Simulation summary

| Compound | Space group | Case | Theory | Remark | Surface energy [J/m2] |
|---|---|---|---|---|---|
| Sc2O2Se | P-3m1 | (01-12) face | r2SCAN | - | 0.81 |
| Cr2Al | I4/mmm | (001) surface | r2SCAN | - | 1.96 |
| ordered In0.75Al0.25As | Amm2 | (010) face | r2SCAN | - | 0.76 |
| Co3Fe13 | P4/mmm | (101) face | r2SCAN | - | 2.61 |
| InBe2Si2N5 | C2 | (011) face | r2SCAN | may be polar | 2.45 |
| NbSc3N4 | P6_3/mmc | (10-12) face | r2SCAN | - | 2.13 |
| Na2Cu(SO4)2 | C2/m | (001) surface | r2SCAN+U+rVV10 | - | 0.27 |
| Ca2Mg9Rh4 | I4/mmm | (100) surface | r2SCAN | - | 1.01 |
| U2Co3Be | P63/mmc | (11-21) surface, no spin | PBEsol | - | 2.68 |
| columbite magnesium niobate | - | (110) face | r2SCAN | - | 1.12 |
| AgCr2F7 | P-1 | (10-1) surface | r2SCAN | - | 0.83 |
| MgCs2Cl4 | Pnma | (011) face | r2SCAN+rVV10 | - | 0.23 |
| TcCuO4 | Pna2_1 | (101) face | r2SCAN+U+rVV10 | perhaps lowered by a distortion | 0.32 |
| AcSe2 | P2_1/c | (111) face | r2SCAN+rVV10 | - | 0.72 |
| Zn8Cd7GdAsTe7Se8 | R3m | (11-23) face | r2SCAN+rVV10 | - | 0.64 |
| TeS | P3_221 | (01-11) face | r2SCAN+rVV10 | - | 0.22 |
| Al3Eu | P6_3/mmc | (10-11) face | r2SCAN | - | 1.02 |
| TaPdBaRbO6 | F-43m | (311) face | r2SCAN+rVV10 | may be polar | 1.43 |
| beta-W-type InNb3 | - | (210) face | r2SCAN | - | 1.95 |
| Nb4Cd3HgO14 | C2 | (10-1) face | r2SCAN | may be polar | 1.72 |
| Mg2VF6 | P42/mnm | (101) surface | r2SCAN+U | - | 0.97 |
| RhBi3 | Im-3 | (110) surface | r2SCAN+rVV10 | - | 0.95 |
| In2IrLi | Fm-3m | (210) face | r2SCAN+rVV10 | - | 1.31 |
| WSe | P6_3/m | (21-30) face | r2SCAN | - | 0.05 |